DFT results

Compound  System  Method  Remark  Dopant-induced shift in the vacuum-level step ΔE_vac (P+ surface minus P− surface) [eV]
a free-standing (111) film of 6 cation layers cut from polar orthorhombic (Pca21) Hf0.5Zr0.5O2  polar axis c, Hf and Zr in alternate planes, with 1 × (OH⁻ added on the positive face and H⁺ added on the negative face), doped with 1 Ti for Hf per 45 Å² cell, dopants in the outermost cation layer at the polarization's positive face  LDA on r²SCAN+rVV10 geometries  not checked against measurements; sensitive to the arrangement of H  0.09